Computed values

Crystal; Space group; Case; Functional; Remark; Result
monoclinic hafnium dioxide; -; fluorine-magnesium pair (F_O–Mg_Hf), charge -1, on the O site with 3 Hf at 2.04 to 2.14 Å; r²SCAN; -; "Bader charge of O (mean over 2 atoms 3.6 Å from the defect's centre) -1.30 e; Bader charge of O (one atom 3.7 Å from the defect's centre) -1.36 e"
quartz (silicon dioxide); P3221; boron-vacancy pair (B_Si–V_O), charge +1; r²SCAN; -; "Bader charge of O (one atom 2.3 Å from the defect's centre) -1.60 e; Bader charge of Si (one atom 2.3 Å from the defect's centre) 3.21 e; Bader charge of O (mean over 2 atoms 2.5 Å from the defect's centre) -1.60 e; Bader charge of O (one atom 2.7 Å from the defect's centre) -1.59 e; Bader charge of O (one atom 2.9 Å from the defect's centre) -1.61 e; Bader charge of Si (one atom 3.3 Å from the defect's centre) 3.23 e"
beta-gallia; -; germanium-nitrogen pair (Ge_Ga–N_O), charge 0, on the Ga site with 4 O at 1.84 to 1.87 Å and the O site with 4 Ga at 1.87 to 2.07 Å; r²SCAN; -; Bader charge of O (mean over 3 atoms 3.4 Å from the defect's centre) -1.31 e
hydroxylated monoclinic ZrO2(-111), with 4.5 bridging OH per nm²; -; "surface O atom (bonded to 2 H and Zr; donating an H bond to O; 0.9 Å above the adsorbate-free surface's top heavy atom) beside reacted BuPO3H2 (split into C4H10O3P (on Zr) and H (on O)), coverage 0.75 per nm²"; r2SCAN on r2SCAN+rVV10 geometries; other products may be lower; "Bader charge of O (ground state) -1.34 e; Bader charge of O (with the core hole, counting its charge) -0.87 e"